Calculated properties

Li6Mg3Tl (P21/m, no. 11) was studied in r²SCAN, where its imaginary dielectric function ε_2 (interband only) at 0.5 eV equals 92, its imaginary dielectric function ε_2 (interband only) at 0.75 eV equals 45, its imaginary dielectric function ε_2 (interband only) at 1 eV equals 26, its imaginary dielectric function ε_2 (interband only) at 1.25 eV equals 19, its imaginary dielectric function ε_2 (interband only) at 1.5 eV equals 17 and its imaginary dielectric function ε_2 (interband only) at 2 eV equals 13. TiTaNiAu (P4mm, no. 99) was studied in r²SCAN, where its imaginary dielectric function ε_2 (interband only) at 3 eV equals 19 and its imaginary dielectric function ε_2 (interband only) at 5 eV equals 9.0. YCu2Al (P63/mmc, no. 194) was studied in r²SCAN, where its imaginary dielectric function ε_2 (interband only) at 3 eV equals 8.5 and its imaginary dielectric function ε_2 (interband only) at 5 eV equals 8.2. hexagonal ErPdAl was studied in r²SCAN, where its imaginary dielectric function ε_2 (interband only) at 3 eV equals 13 and its imaginary dielectric function ε_2 (interband only) at 5 eV equals 6.6. AuInGa (F-43m, no. 216) was studied in r²SCAN, where its imaginary dielectric function ε_2 (interband only) at 3 eV equals 8.0 and its imaginary dielectric function ε_2 (interband only) at 5 eV equals 4.1. Within r²SCAN, HfAuZn11 (C2/m) is found to have an imaginary dielectric function ε_2 (interband only) at 0.5 eV of 81, an imaginary dielectric function ε_2 (interband only) at 0.75 eV of 61, an imaginary dielectric function ε_2 (interband only) at 1 eV of 44, an imaginary dielectric function ε_2 (interband only) at 1.25 eV of 30, an imaginary dielectric function ε_2 (interband only) at 1.5 eV of 26 and an imaginary dielectric function ε_2 (interband only) at 2 eV of 27. CaIr2Sb2 (P4/nmm, no. 129) was studied in r²SCAN, where its imaginary dielectric function ε_2 (interband only) at 0.5 eV equals 40, its imaginary dielectric function ε_2 (interband only) at 0.75 eV equals 36, its imaginary dielectric function ε_2 (interband only) at 1 eV equals 31, its imaginary dielectric function ε_2 (interband only) at 1.25 eV equals 26, its imaginary dielectric function ε_2 (interband only) at 1.5 eV equals 20 and its imaginary dielectric function ε_2 (interband only) at 2 eV equals 13. TiNiPd3 (C2/m) was studied in r²SCAN, where its imaginary dielectric function ε_2 (interband only) at 0.5 eV equals 82, its imaginary dielectric function ε_2 (interband only) at 0.75 eV equals 53, its imaginary dielectric function ε_2 (interband only) at 1 eV equals 40, its imaginary dielectric function ε_2 (interband only) at 1.25 eV equals 37, its imaginary dielectric function ε_2 (interband only) at 1.5 eV equals 36 and its imaginary dielectric function ε_2 (interband only) at 2 eV equals 33. Within r²SCAN, Sc5Pt4Cu (P4/mmm, no. 123) is found to have an imaginary dielectric function ε_2 (interband only) at 3 eV of 3.5 and an imaginary dielectric function ε_2 (interband only) at 5 eV of 18. Mo2SiP (Imm2, no. 44) was studied in r²SCAN, where its imaginary dielectric function ε_2 (interband only) at 0.5 eV equals 56, its imaginary dielectric function ε_2 (interband only) at 0.75 eV equals 14, its imaginary dielectric function ε_2 (interband only) at 1 eV equals 7.9, its imaginary dielectric function ε_2 (interband only) at 1.25 eV equals 12, its imaginary dielectric function ε_2 (interband only) at 1.5 eV equals 16 and its imaginary dielectric function ε_2 (interband only) at 2 eV equals 17. Within r²SCAN, Ag6Al5 (Cm, no. 8) is found to have an imaginary dielectric function ε_2 (interband only) at 0.5 eV of 186, an imaginary dielectric function ε_2 (interband only) at 0.75 eV of 100, an imaginary dielectric function ε_2 (interband only) at 1 eV of 59, an imaginary dielectric function ε_2 (interband only) at 1.25 eV of 41, an imaginary dielectric function ε_2 (interband only) at 1.5 eV of 32 and an imaginary dielectric function ε_2 (interband only) at 2 eV of 20. Au2SbF8 (C2/m) was studied in r2SCAN+rVV10, where its imaginary dielectric function ε_2 (interband only) at 0.5 eV equals 0.00, its imaginary dielectric function ε_2 (interband only) at 0.75 eV equals 0.00, its imaginary dielectric function ε_2 (interband only) at 1 eV equals 0.01, its imaginary dielectric function ε_2 (interband only) at 1.25 eV equals 0.25, its imaginary dielectric function ε_2 (interband only) at 1.5 eV equals 0.24 and its imaginary dielectric function ε_2 (interband only) at 2 eV equals 0.26. Within r2SCAN+rVV10, Sr4Ag3Bi8 (P-4m2, no. 115) is found to have an imaginary dielectric function ε_2 (interband only) at 3 eV of 7.4 and an imaginary dielectric function ε_2 (interband only) at 5 eV of 6.5. Within r2SCAN+rVV10, Ba4Sb2N (I4/mmm, no. 139) is found to have an imaginary dielectric function ε_2 (interband only) at 3 eV of 6.6 and an imaginary dielectric function ε_2 (interband only) at 5 eV of 8.2. HfTiCAs (P-6m2, no. 187) was studied in r²SCAN, where its imaginary dielectric function ε_2 (interband only) at 0.5 eV equals 30, its imaginary dielectric function ε_2 (interband only) at 0.75 eV equals 16, its imaginary dielectric function ε_2 (interband only) at 1 eV equals 12, its imaginary dielectric function ε_2 (interband only) at 1.25 eV equals 13, its imaginary dielectric function ε_2 (interband only) at 1.5 eV equals 15 and its imaginary dielectric function ε_2 (interband only) at 2 eV equals 14. Sc2MoRu3 (Cmmm, no. 65) was studied in r²SCAN, where its imaginary dielectric function ε_2 (interband only) at 3 eV equals 24 and its imaginary dielectric function ε_2 (interband only) at 5 eV equals 14. Within r2SCAN+rVV10, BaMnZnP (P4/nmm, no. 129) is found to have an imaginary dielectric function ε_2 (interband only) at 3 eV of 7.6 and an imaginary dielectric function ε_2 (interband only) at 5 eV of 7.2. Within r²SCAN, SrCa2Pd3Pt6 (R-3m, no. 166) is found to have an imaginary dielectric function ε_2 (interband only) at 3 eV of 9.4 and an imaginary dielectric function ε_2 (interband only) at 5 eV of 4.9. WAlB (Cmcm) was studied in r²SCAN, where its imaginary dielectric function ε_2 (interband only) at 0.5 eV equals 56, its imaginary dielectric function ε_2 (interband only) at 0.75 eV equals 33, its imaginary dielectric function ε_2 (interband only) at 1 eV equals 19, its imaginary dielectric function ε_2 (interband only) at 1.25 eV equals 13, its imaginary dielectric function ε_2 (interband only) at 1.5 eV equals 9.4 and its imaginary dielectric function ε_2 (interband only) at 2 eV equals 9.5. Zr4Rh (Cc, no. 9) was studied in r²SCAN, where its imaginary dielectric function ε_2 (interband only) at 0.5 eV equals 99, its imaginary dielectric function ε_2 (interband only) at 0.75 eV equals 72, its imaginary dielectric function ε_2 (interband only) at 1 eV equals 53, its imaginary dielectric function ε_2 (interband only) at 1.25 eV equals 42, its imaginary dielectric function ε_2 (interband only) at 1.5 eV equals 36 and its imaginary dielectric function ε_2 (interband only) at 2 eV equals 26. TiNi (Pnma) was studied in r²SCAN, where its imaginary dielectric function ε_2 (interband only) at 0.5 eV equals 79, its imaginary dielectric function ε_2 (interband only) at 0.75 eV equals 51, its imaginary dielectric function ε_2 (interband only) at 1 eV equals 47, its imaginary dielectric function ε_2 (interband only) at 1.25 eV equals 38, its imaginary dielectric function ε_2 (interband only) at 1.5 eV equals 28 and its imaginary dielectric function ε_2 (interband only) at 2 eV equals 21. TiTaVRh (P4mm, no. 99) was studied in r²SCAN, where its imaginary dielectric function ε_2 (interband only) at 0.5 eV equals 81, its imaginary dielectric function ε_2 (interband only) at 0.75 eV equals 85, its imaginary dielectric function ε_2 (interband only) at 1 eV equals 65, its imaginary dielectric function ε_2 (interband only) at 1.25 eV equals 41, its imaginary dielectric function ε_2 (interband only) at 1.5 eV equals 32 and its imaginary dielectric function ε_2 (interband only) at 2 eV equals 24. Within r²SCAN, MgCoRh2 (P4/mmm, no. 123) is found to have an imaginary dielectric function ε_2 (interband only) at 3 eV of 12 and an imaginary dielectric function ε_2 (interband only) at 5 eV of 4.9. YNi2B (P6222, no. 180) was studied in r²SCAN, where its imaginary dielectric function ε_2 (interband only) at 3 eV equals 13 and its imaginary dielectric function ε_2 (interband only) at 5 eV equals 8.4.